Computed values

[transition-state theory on RPBE with r²SCAN+rVV10's prefactor] single Ru adatom on Zn-substituted Cu(111) (Zn in 1/4 of the top layer) (remark: not checked against measurements; the added element's arrangement is assumed): hopping rate per path in the easiest direction at 25 °C = 3e+09 s⁻¹, hopping rate per path in the easiest direction at 100 °C = 1.1e+10 s⁻¹, hopping rate per path in the easiest direction at 250 °C = 4.8e+10 s⁻¹
[transition-state theory on RPBE with r²SCAN+rVV10's prefactor] a single Cu adatom on one layer of pseudomorphic Cu on Ru(0001) (remark: not checked against measurements; the added element's arrangement is assumed): hopping rate per path in the easiest direction at 25 °C = 9.9e+10 s⁻¹